Calculated properties

Ag2SnTeSe2 in Cmc21 by r2SCAN+rVV10 -> c-axis electron effective mass 0.050 m₀, electron m* (∥ b) 0.064 m₀, a-axis electron effective mass 0.077 m₀
NiNp3O10 in P-1 by hybrid DFT (HSE06) -> theoretical E_g 2.89 eV